Q: What does HSE06 (relaxed in HSE06) give for interstitial O in amorphous In-Ga-Zn oxide (In:Ga:Zn = 3:1:1) (at a site where it rests at charge 0 as a peroxide ion, with O bonded to Ga at 1.95 Å, Zn at 2.14 Å, In at 2.30 Å, and O bonded to Zn at 2.09 Å, In at 2.26 Å, In at 2.43 Å) (remark: a learned potential made the glass; not checked against measurements, and a related check on crystals missed; the RPA puts such levels lower in energy; one site in one model; includes a lasting rearrangement of the glass)?
A: The transition level below conduction band (0/-2) is 0.83 eV.

Task: estimate the r2SCAN meta-GGA result for one F atom replacing one O atom in a-InGaZnO4 (at an O site originally bonded to Ga at 1.93 Å, Zn at 1.95 Å, Ga at 1.97 Å) (remark: a learned potential made the glass; not checked against measurements; one site in one model; includes a lasting rearrangement of the glass).
Answer: transition level below conduction band (+1/-1) -1.15 eV

Q: What does DD-PBE0 give for N on O's site in amorphous In-Ga-Zn oxide (In:Ga:Zn = 2:3:1) (mean over sites) (remark: a learned potential made the glass; not checked against measurements, and a related check on crystals missed; a single hole may be bound too weakly)?
A: The transition level below conduction band (+1/0) is 1.34 eV, the transition level below conduction band (0/-1) is 1.58 eV, the transition level above valence band (+1/0) is 2.32 eV and the transition level above valence band (0/-1) is 2.07 eV.

Task: estimate the HSE06 hybrid DFT result for an interstitial O2 molecule in amorphous Ga-Zn oxide (Ga:Zn = 1:5) (at a site beside a void where it rests at charge 0 as a triplet O2 molecule, with O bonded to no metal, and O bonded to Zn at 2.46 Å) (remark: a learned potential made the glass; not checked against measurements, and a related check on crystals missed; one site in one model; includes a lasting rearrangement of the glass).
Answer: transition level below conduction band (0/-2) 0.71 eV, transition level below conduction band (0/-1) 1.00 eV and transition level below conduction band (-1/-2) 0.43 eV

Task: estimate the HSE06 hybrid DFT result for nitrogen substituting for oxygen in amorphous indium gallium zinc oxide (In:Ga:Zn = 2:1:1) (O site originally coordinated by four In atoms at 2.10, 2.17, 2.19 and 2.38 Å) (remark: a learned potential made the glass; not checked against measurements, and a related check on crystals missed; a single hole may be bound too weakly; one site in one model; includes a lasting rearrangement of the glass).
Answer: transition level below conduction band (+1/0) 0.98 eV and transition level above valence band (+1/0) 1.48 eV

Q: What does r2SCAN meta-GGA give for nitrogen substituting for oxygen in amorphous indium gallium zinc oxide (In:Ga:Zn = 4:1:1) (O site, original bond lengths 2.07 Å (Ga) and 2.18, 2.19, 2.20 Å (In)) (remark: a learned potential made the glass; not checked against measurements, and a related check on crystals missed; the RPA puts such levels lower in energy; one site in one model)?
A: The transition level below conduction band (+1/-1) is 0.37 eV.

Task: estimate the HISS result for V_O in amorphous In-Ga-Zn-O (In:Ga:Zn = 1:3:6 at. ratio) (number of atoms: 154, sample index: 3) (remark: a learned potential made the glass; not checked against measurements).
Answer: transition level below conduction band (+2/0, between each charge's most stable site) 0.33 eV

Q: What does r2SCAN meta-GGA give for substitutional N on the O site in amorphous In-Zn-O (In:Zn = 1:1) (O site, d(Zn–O) = 1.86, 1.88 Å and d(In–O) = 2.07 Å in the defect-free cell) (remark: a learned potential made the glass; not checked against measurements, and a related check on crystals missed; a single hole may be bound too weakly; one site in one model)?
A: The transition level below conduction band (+1/0) is 0.79 eV, the transition level below conduction band (0/-1) is -0.13 eV, the transition level above valence band (+1/0) is 0.00 eV and the transition level above valence band (0/-1) is 0.92 eV.

Q: What does HSE06 hybrid DFT give for substitutional N on the O site in amorphous In-Ga-O (In:Ga = 1:2) (at the oxygen site whose three bonds to gallium measured 1.88, 1.91 and 1.95 Å before defect formation) (remark: a learned potential made the glass; not checked against measurements, and a related check on crystals missed; a single hole may be bound too weakly; one site in one model)?
A: The transition level below conduction band (+1/0) is 1.09 eV, the transition level below conduction band (0/-1) is 1.09 eV, the transition level above valence band (+1/0) is 1.87 eV and the transition level above valence band (0/-1) is 1.87 eV.

Q: What does HISS give for F on O's site in amorphous In-Ga-Zn oxide (In:Ga:Zn = 3:2:1) (at an O site originally bonded to Ga at 1.82 Å, Zn at 1.88 Å, In at 2.14 Å) (remark: a learned potential made the glass; not checked against measurements; one site in one model)?
A: The transition level below conduction band (+1/-1) is -0.63 eV.

Task: estimate the DD-PBE0 result for nitrogen substituting for oxygen in amorphous indium gallium zinc oxide (In:Ga:Zn = 4:2:3) (parent site O, CN = 3: Ga (1.80 Å), Zn (1.89 Å), In (2.14 Å)) (remark: a learned potential made the glass; not checked against measurements, and a related check on crystals missed; one site in one model).
Answer: transition level below conduction band (+1/-1) 1.27 eV and transition level above valence band (+1/-1) 1.82 eV

Q: What does DD-PBE0 give for one Cl atom replacing one O atom in a-Ga2O3 (at the oxygen site whose three bonds to gallium measured 1.83, 1.91 and 1.92 Å before defect formation) (remark: a learned potential made the glass; not checked against measurements; one site in one model; the ion has left its site, so it's more like an interstitial near a neutral vacancy)?
A: The transition level below conduction band (+1/-1) is 0.57 eV.